First-principles data

Calculations on interstitial hydrogen in amorphous indium silicon oxide (In:Si = 5:1) (S5 (155-atom structural model)) with HISS (remark: a learned potential made the glass; not checked against measurements) yield an E_CBM − ε(+1/-1) for the lowest-energy site at each q (hydride only at q = -1) of -0.87 eV and a defect level +1/-1 below EC (positive = below the CBM), with each charge state at its minimum-energy site of -0.24 eV.
Calculations on interstitial O2 in amorphous Ga-Zn-O (Ga:Zn = 1:2) (void-adjacent site, where it sits as a triplet O2 molecule at charge 0, O–Zn bonds of 2.46 and 2.36 Å) with HISS (remark: a learned potential made the glass; not checked against measurements, and a related check on crystals missed; one site in one model) yield a trap depth Ec − Et (0/-2) of 1.36 eV, a trap depth Ec − Et (0/-1) of 1.64 eV and a trap depth Ec − Et (-1/-2) of 1.09 eV.
Calculations on hydrogen interstitial defect in amorphous In-Al-Zn oxide of metal composition In:Al:Zn = 3:1:2 (mean value over samples) with HSE (remark: a learned potential made the glass; not checked against measurements; the RPA puts such levels lower in energy) yield an E_CBM − ε(+1/-1) for the lowest-energy site at each q (hydride only at q = -1) of -0.93 eV.
With r²SCAN, we obtain for O_i in amorphous In2O3 (site hosting a peroxo group at defect charge 0, one O bound to two In (2.15, 2.40 Å) and the other to three In (2.20, 2.23, 2.26 Å)) (remark: a learned potential made the glass; not checked against measurements, and a related check on crystals missed; the RPA puts such levels lower in energy; one site in one model) a trap depth Ec − Et (0/-2) of 0.62 eV.
Calculations on F_N defect in a freestanding h-BN monolayer with dielectric-dependent range-separated hybrid r2SCAN (remark: the conduction band edge is a weakly bound state; a charge is only barely stable; such values missed their lab check) yield a trap depth Ec − Et (+2/+1) of 6.54 eV and a trap depth Ec − Et (+1/0) of 6.41 eV.
With HSE, we obtain for a Co interstitial defect in 3R-MoS2 (R3m) (remark: a lower state may be missing; less sure for a partly filled d or f shell; this method missed its lab check) a trap depth Ec − Et (+1/0) of 0.02 eV.
With DD-RSH-CAM, we obtain for S replacing As in CuAu-I Ga0.5Al0.5As (ordered phase of the alloy) (remark: a less sure level; may be too deep; this method missed its lab check) a trap depth Ec − Et (+1/0) of 0.19 eV.
With HSE06 (relaxed in HSE06), we obtain for an O vacancy in amorphous In-Ge oxide (In:Ge = 5:1) (mean over sites) (remark: a learned potential made the glass; not checked against measurements; the RPA puts such levels lower in energy; some of its traps are shallow in r2SCAN, and may ionise in a larger cell; leaves out sites that trap nothing; at some sites another trap is over 1 eV lower) a trap depth Ec − Et (+2/0) of -0.37 eV, an energy separation EC − ET for the +2/0 transition, each charge state having made any downhill hop of -0.50 eV and an Ec − Et(+2/0), both charges kept at one site of -0.23 eV.
Calculations on N on O's site in amorphous Ga-Zn oxide (Ga:Zn = 1:1) (at an O site originally bonded to Ga at 1.85 Å, Ga at 1.86 Å, Ga at 1.87 Å) with HISS (remark: a learned potential made the glass; not checked against measurements, and a related check on crystals missed; one site in one model) yield a trap depth Ec − Et (+1/-1) of 1.82 eV and a trap level Et − Ev (+1/-1) of 2.25 eV.
With HSE, we obtain for chlorine substituting for oxygen in amorphous gallium zinc oxide with Ga:Zn = 5:1 (on a threefold-coordinated O site with Ga neighbors at 1.85, 1.85 and 1.89 Å in the pristine host) (remark: a learned potential made the glass; not checked against measurements; one site in one model; the ion has left its site, so it's more like an interstitial near a neutral vacancy; a lower form of another sort isn't counted) a trap depth Ec − Et (+1/-1) of 0.33 eV.
Calculations on interstitial O in amorphous In-Ga-Zn oxide (In:Ga:Zn = 1:1:2) (at a site where it rests at charge 0 as a peroxide ion, with O bonded to In at 2.17 Å, Zn at 2.25 Å, In at 2.31 Å, and O bonded to Zn at 1.95 Å, In at 2.12 Å) with HSE (remark: a learned potential made the glass; not checked against measurements, and a related check on crystals missed; a single hole may be bound too weakly; one site in one model) yield a trap depth Ec − Et (0/-1) of 0.91 eV, a trap depth Ec − Et (-1/-2) of 1.48 eV, a trap level Et − Ev (0/-1) of 1.56 eV and a trap level Et − Ev (-1/-2) of 0.98 eV.
Calculations on two H at a single O vacancy site in amorphous Ga Zn oxide with Ga and Zn in the atomic ratio 1:5 (mean of the values at the individual sites) with r²SCAN (remark: a learned potential made the glass; not checked against measurements; the RPA puts such levels lower in energy) yield a trap depth Ec − Et (+2/0) of -0.21 eV and an energy separation EC − ET for the +2/0 transition, each charge state having made any downhill hop of -0.19 eV.
With HISS, we obtain for oxygen interstitial defect in amorphous In-Ga-Zn oxide of metal composition In:Ga:Zn = 4:1:1 (at a site where it rests at charge 0 as a peroxide ion, with O bonded to Ga at 1.94 Å, Zn at 2.11 Å, In at 2.47 Å, and O bonded to In at 2.25 Å, In at 2.29 Å) (remark: a learned potential made the glass; not checked against measurements, and a related check on crystals missed; a single hole may be bound too weakly; one site in one model) a trap depth Ec − Et (0/-1) of 1.34 eV.
With HSE, we obtain for F replacing O in ferroelectric LiTaO3 (R3c) (remark: the host's gap is unsure; this method missed its lab check) a trap depth Ec − Et (+1/0) of 0.23 eV.
Calculations on interstitial hydrogen in amorphous indium tin oxide (In:Sn = 9:1) (mean value over samples) with HSE (remark: a learned potential made the glass; not checked against measurements; the RPA puts such levels lower in energy; some of its traps are shallow in r2SCAN, and may ionise in a larger cell) yield a defect level +1/-1 below EC (positive = below the CBM), with each charge state at its minimum-energy site of -1.16 eV.
Calculations on interstitial O in amorphous In-Ga-Zn oxide (In:Ga:Zn = 2:3:1) (at a site where it rests at charge 0 as a peroxide ion, with O bonded to Ga at 2.09 Å, In at 2.26 Å, In at 2.42 Å, and O bonded to In at 2.18 Å, In at 2.28 Å) with r²SCAN (remark: a learned potential made the glass; not checked against measurements, and a related check on crystals missed; the RPA puts such levels lower in energy; one site in one model; includes a lasting rearrangement of the glass) yield a trap depth Ec − Et (0/-2) of 1.01 eV.
With HISS, we obtain for oxygen interstitial defect in amorphous In-Ga-Zn oxide of metal composition In:Ga:Zn = 1:3:2 (site whose relaxed q = 0 state is a peroxy group, bonds in Å: first O to Ga 1.92 and Zn 2.12, second O to Ga 1.89 and Zn 2.00) (remark: a learned potential made the glass; not checked against measurements, and a related check on crystals missed; a single hole may be bound too weakly; one site in one model; includes a lasting rearrangement of the glass) a trap depth Ec − Et (-1/-2) of 2.07 eV and a trap level Et − Ev (-1/-2) of 1.70 eV.
Calculations on a Cr interstitial defect in tetragonal PbTiO3 with HSE (remark: a lower state may be missing; a less sure level; less sure for a partly filled d or f shell; a charge may not be stable; the host's gap is unsure; this method missed its lab check) yield a trap depth Ec − Et (+2/+1) of 0.29 eV and a trap depth Ec − Et (+1/0) of 0.18 eV.
Calculations on hydrogen interstitial defect in amorphous In-Si-Zn oxide of metal composition In:Si:Zn = 3:1:2 (S6 (145-atom structural model)) with DD-PBE0 (remark: a learned potential made the glass; not checked against measurements) yield an E_CBM − ε(+1/-1) for the lowest-energy site at each q (hydride only at q = -1) of -0.26 eV and a defect level +1/-1 below EC (positive = below the CBM), with each charge state at its minimum-energy site of 0.12 eV.
With HISS, we obtain for interstitial H in amorphous In-Ti oxide (In:Ti = 5:1) (mean over samples) (remark: a learned potential made the glass; not checked against measurements; single trapped electrons weren't searched, and may be lower in hybrids) an E_CBM − ε(+1/-1) for the lowest-energy site at each q (hydride only at q = -1) of -0.56 eV and a defect level +1/-1 below EC (positive = below the CBM), with each charge state at its minimum-energy site of -0.24 eV.
Calculations on vacant O site in amorphous In–Ga–Zn oxide (In:Ga:Zn = 2:1:3) (mean of the values at the individual sites) with HISS (remark: a learned potential made the glass; not checked against measurements; leaves out sites that trap nothing, so probably too deep for the whole film; some of its traps are shallow in r2SCAN, and may ionise in a larger cell) yield a trap depth Ec − Et (+2/0) of -0.02 eV.
Calculations on F_O in a-InGaZnO4 (oxygen site, original nearest neighbors: Ga 1.82 Å, Zn 2.01 Å, In 2.11 Å) with HSE (remark: a learned potential made the glass; not checked against measurements; one site in one model; one of its charges may have a lower form; the ion has left its site, so it's more like an interstitial near a neutral vacancy; includes a lasting rearrangement of the glass) yield a trap depth Ec − Et (+1/-1) of -0.40 eV.
With HISS, we obtain for the N_O defect in a-In-Ga-Zn-O with a cation ratio of In:Ga:Zn = 1:2:1 (O site originally coordinated by two Ga at 1.82 and 1.87 Å and one In at 2.08 Å) (remark: a learned potential made the glass; not checked against measurements, and a related check on crystals missed; a single hole may be bound too weakly; one site in one model; includes a lasting rearrangement of the glass) a trap depth Ec − Et (+1/0) of 1.82 eV and a trap level Et − Ev (+1/0) of 1.87 eV.